Calculated properties

Within r2SCAN, Al2TeS [P4/mmm] (on the lattice of Ga2TeS) is found to have a mean distance to the nearest neighbour of 2.789 Å and a mean distance from the Al site to its 6 nearest neighbours of 2.791 Å.

Within HSE06+D3(BJ), C12H4Cl4S4 [P21/c] (at 3 GPa) is found to have a theoretical smallest direct gap of 3.247 eV and a hole mass (harmonic mean over directions) of 3.904 m_e.

Within TPSS, CsCl-type CsBr (-1.6% biaxial strain in the (110) plane) is found to have a mean electron mass of 0.32 m_e.

Within PBEsol, AsVO4 [I41/a] is found to have an energy of formation of -1.65 eV/atom.